HSE06 gives the (11-20) hexagonal AgBaSi surface (P6_3/mmc) (10.9 Å film) a theoretical E_gap of 0.00 eV. PBEsol gives fluorite-type uranium dinitride a theoretical E_gap of 0.68 eV. HSE06 predicts that orthorhombic Cu2Au3 (Immm) has a theoretical E_gap of 0.00 eV. HSE06 predicts that tetragonal GaMoO4 (I4_1md) has a theoretical E_gap of 2.04 eV.